When orthorhombic C4 N1 Na4 P3 in Amm2 is calculated with r²SCAN, the formation energy is 0.31 eV/atom.